Within r2SCAN+rVV10, the (10-10) surface of Ni6Zn2Ge (P-62m) (17.6 Å film) is found to have an E_surf of 2.25 J/m².

the (100) LaTi2Ga4 surface (I4/mmm) (6.8 Å film) was studied in DFT (PBEsol), where its E_surf equals 1.51 J/m².

Within DFT (PBEsol), the (100) TaSi2C3 surface (I-4m2) (6.3 Å film) is found to have an E_surf of 1.95 J/m².

The (110) surface of L10 FeNi (P4/mmm) (10.5 Å film) was studied in DFT (PBEsol), where its E_surf equals 2.78 J/m².

Within PET-MAD-S 1.6 (machine-learned potential), the (100) surface of Sr2Ag2In (C2/c) (10.2 Å film) is found to have an E_surf of 0.60 J/m².

The (100) surface of LaRhPdIn2 (P4/nmm) (4.5 Å film) was studied in HSE06 hybrid DFT (remark: doubtful: it includes the strain energy of another functional's geometry), where its E_surf equals 0.85 J/m².

Within r2SCAN+SOC, the (110) Hf3Se surface (Cmcm) (10.1 Å film) (remark: doubtful: it includes the strain energy of another functional's geometry) is found to have an E_surf of 1.76 J/m².

the (11-20) double perovskite La2FeCoO6 surface (R-3) (10.9 Å film) was studied in r2SCAN meta-GGA, where its E_surf equals 1.24 J/m².

The (110) surface of MnCo3Al4 (P4/mmm) (6.0 Å film) was studied in WC (remark: doubtful: it includes the strain energy of another functional's geometry), where its E_surf equals 2.44 J/m².

Within r2SCAN meta-GGA, the (100) Sc4CS3 surface (I4/mmm) (7.6 Å film) is found to have an E_surf of 0.67 J/m².

Within DFT-LDA, the (11-20) facet of ScO (scandium monoxide) (R-3m) (13.1 Å film) (remark: doubtful: it includes the strain energy of another functional's geometry) is found to have an E_surf of 1.39 J/m².

The (100) surface of Mo5Ag (P2/m) (10.7 Å film) was studied in DFT-LDA (remark: doubtful: it includes the strain energy of another functional's geometry), where its E_surf equals 3.19 J/m².